Computed values

cubic aluminum arsenide (F4̄3m, no. 216), uniaxial strain ⊥ (100), zero transverse strain by r2SCAN meta-GGA -> d(Al–As) of the most stretched bond at tensile strain ε = 15% 2.586 angstrom, d(Al–As) of the most stretched bond at tensile strain ε = 18% 2.613 angstrom, d(Al–As) of the most stretched bond at tensile strain ε = 21% 2.641 angstrom, d(Al–As) of the most stretched bond at tensile strain ε = 24% 2.669 angstrom, d(Al–As) of the most stretched bond at tensile strain ε = 27% 2.697 angstrom, d(Al–As) of the most stretched bond at tensile strain ε = 30% 2.725 angstrom